DFT results

formula, space group, case, method, remark, work function [eV]
Ti5Se4(110), I4/m, 20.3 Å film, r2SCAN+SOC, -, 3.56
Ba2ZnIn, -, "thin (110)-oriented layer, about 14 Å thick, with Ca for the outermost Ba", r2SCAN, -, 3.21
Ta2RuN3, P-62m, "(10-10) surface, 13.3 Å film", PBEsol, -, 4.74
Mn3Ga4, R-3m, "(0001) surface, 19.5 Å film", HISS, doubtful, 5.10
V3Al(110), P4/mmm, 10.8 Å film, PBEsol, -, 4.80
W6Mo(001), Fmmm, 15.6 Å film, r2SCAN, -, 4.85
La3CSb(10-10), P63/mmc, 18.1 Å film, r2SCAN, -, 2.99
Ca2Cu4SiGe(10-10), P-3m1, 10.6 Å film, r2SCAN-L, -, 3.46
In2BiTe, Cmcm, "(110) surface, 9.1 Å film", PBEsol, -, 4.39
HfGe, -, "(001) film, about 10 Å thick, with Ni for the outermost Ge", r2SCAN, -, 4.04
HfTiSe3Te, Pm, "two-dimensional crystal, 2 layers", r2SCAN, doubtful, 5.14
ordered W0.6Mo0.4(010), Fmmm, 8.9 Å film, LDA, -, 5.04
TaNbCN(11-20), P3m1, 6.0 Å film, PBEsol, -, 4.26
Sn2Si3C2Ge3(100), I-4m2, 7.5 Å film, HSE06, "doubtful: the cells may differ in a second way, such as a distortion that only some of them made, so their differences needn't come from the stated change", 4.93
Ta3V2C5(100), C2/m, 17.7 Å film, r2SCAN, -, 4.23
BaCu2In(11-20), R-3m, 9.0 Å film, r2SCAN+SOC, -, 3.16
Hf3RhCo2(010), Cmmm, 13.4 Å film, PBEsol, -, 3.89
Nb2Mo3(100), C2/m, 19.4 Å film, PBEsol, -, 3.74
Ga2AlN3(110), C2221, 4.2 Å film, r2SCAN, doubtful, 5.68
ScAuIn(10-10), P-62m, 4.4 Å film, PBEsol, -, 4.11
NiBiTe(11-20), P3m1, 16.0 Å film, SG4, -, 4.43
TlFeBr3(001), Pnma, 15.1 Å film, PBEsol, -, 4.61
Mg5Ni(110), P4/mmm, 8.8 Å film, TASK, -, 3.58
Zr2CrZn(110), P4/mmm, 9.2 Å film, r2SCAN, -, 4.12
Pd2Ga2Al, -, "thin (10-10)-oriented layer, about 11 Å thick (on the ordered crystal's own axes), with Tl for the outermost Ga", PBEsol, -, 4.11
Pd6Ge2Sb(10-10), P-62m, 18.5 Å film, MS0, -, 4.58
Ir2Pt(100), I4/mmm, 9.6 Å film, optB86b-vdW, -, 5.24
TiMnSb(010), Pnma, 7.6 Å film, LDA, doubtful, 4.11
Y3ScAl4(110), P4/mmm, 12.4 Å film, PBEsol, -, 3.59
half-Heusler ZrIrAs, F-43m, "(110) surface, 4.3 Å film", PBEsol, -, 3.77
Pd8Au3(001), C2/m, 9.7 Å film, SG4, -, 4.79
Ni4Cu3(100), I4/mmm, 3.7 Å film, r2SCAN, -, 4.43